Computed values

Compound; Theory; Remark; Result
single Co adatom on the Ru(0001) surface whose outermost layer is one-quarter Mg; transition-state theory on RPBE with PBEsol's prefactor; "not checked against measurements; the added element's arrangement is assumed"; "jump rate per path along the easiest diffusion direction at 25 °C 2.9e-07 s⁻¹; jump rate per path along the easiest diffusion direction at 100 °C 0.0022 s⁻¹; jump rate per path along the easiest diffusion direction at 250 °C 57 s⁻¹; jump rate per path along the easiest diffusion direction at 400 °C 16000 s⁻¹"
lone Al adatom on an Ga-doped Al(111) surface (1/4 of top-layer sites substituted); transition-state theory on RPBE with r2SCAN+rVV10's prefactor; "not checked against measurements; the added element's arrangement is assumed"; "jump rate per path along the easiest diffusion direction at 25 °C 3.4e+10 s⁻¹; jump rate per path along the easiest diffusion direction at 100 °C 8.4e+10 s⁻¹"
a single Co adatom on two layers of pseudomorphic Ni on Cu(111); transition-state theory on RPBE with PBEsol's prefactor; "not checked against measurements; the added element's arrangement is assumed"; "jump rate per path along the easiest diffusion direction at 25 °C 4.1e+10 s⁻¹; jump rate per path along the easiest diffusion direction at 100 °C 9.8e+10 s⁻¹"
single Mn atom adsorbed on Pt(111) at a biaxial strain of −1.5%; transition-state theory on r2SCAN+rVV10; not checked against measurements; "jump rate per path along the easiest diffusion direction at 25 °C 7e+09 s⁻¹; jump rate per path along the easiest diffusion direction at 100 °C 2.3e+10 s⁻¹; jump rate per path along the easiest diffusion direction at 250 °C 8.8e+10 s⁻¹"
C adatom on Ir(110); transition-state theory on r2SCAN+rVV10 with PBEsol's prefactor; "this method missed its lab check on barriers; the program warned about an electronic state; the slab's magnetism may be an artefact"; "jump rate per path along the easiest diffusion direction at 25 °C 0.016 s⁻¹; jump rate per path along the easiest diffusion direction at 100 °C 15 s⁻¹; jump rate per path along the easiest diffusion direction at 250 °C 40000 s⁻¹; jump rate per path along the easiest diffusion direction at 400 °C 3.2e+06 s⁻¹"
W adatom on pseudomorphic 2 ML Ti/Ta(110); transition-state theory on r2SCAN+rVV10 with PBEsol's prefactor; "not checked against measurements; the search for paths was incomplete; the added element's arrangement is assumed"; "jump rate per path along the easiest diffusion direction at 25 °C 6.1e+08 s⁻¹; jump rate per path along the easiest diffusion direction at 100 °C 3.6e+09 s⁻¹; jump rate per path along the easiest diffusion direction at 250 °C 2.7e+10 s⁻¹; jump rate per path along the easiest diffusion direction at 400 °C 8.2e+10 s⁻¹"
Ni adatom on Rh(100); transition-state theory on PBEsol with r2SCAN+rVV10's prefactor; the same calculation in r2SCAN+rVV10 missed its lab check on barriers; "jump rate per path along the easiest diffusion direction at 25 °C 0.031 s⁻¹; jump rate per path along the easiest diffusion direction at 100 °C 21 s⁻¹; jump rate per path along the easiest diffusion direction at 250 °C 36000 s⁻¹; jump rate per path along the easiest diffusion direction at 400 °C 2.2e+06 s⁻¹"